Calculated properties

Q: What does r2SCAN give for Pt at the coincidence interface of Cu(111) with Al-terminated α-Al2O3(0001) (most stable site, one solute atom per 0.72 nm², matched at 13:4 surface cells, rotated by 13.9°, Al2O3 strained by -4.2% and -4.2%) (remark: an idealized interface, with no sites tried inside the Al2O3)?
A: The nearest Al neighbour distance from the Pt solute is 2.53 Å, the nearest Cu neighbour distance from the Pt solute is 2.55 Å, the nearest O neighbour distance from the Pt solute is 3.43 Å, the net atomic charge of the Pt solute (Bader) is -1.10 e and the Voronoi volume of the Pt solute is 13.3 Å³.